First-principles data

Task: estimate the vdW-DF3-opt2 result for Li2CdGeS4 (#82).
Answer: net spin moment 0.00 μB/atom

Q: What does DFT-r2SCAN give for YAsS (#62)?
A: The net spin moment is 0.00 μB/atom.

Q: What does r2SCAN+rVV10 give for Ba3CN3 (P63/m)?
A: The net spin moment is 0.00 μB/atom.

Task: estimate the DFT-r2SCAN result for Na3Sc7S12 (P2/m).
Answer: net spin moment 0.00 μB/atom

Q: What does r2SCAN+rVV10 give for mixed-valence perovskite CsAuCl3?
A: The net spin moment is 0.00 μB/atom.

Task: estimate the DFT-r2SCAN result for Na3SbS4 (I-43m).
Answer: net spin moment 0.00 μB/atom

Task: estimate the DFT-r2SCAN result for LiCaCl3 (#161).
Answer: net spin moment 0.00 μB/atom

Task: estimate the r2SCAN+rVV10 result for Te2SO7 (#31).
Answer: net spin moment 0.00 μB/atom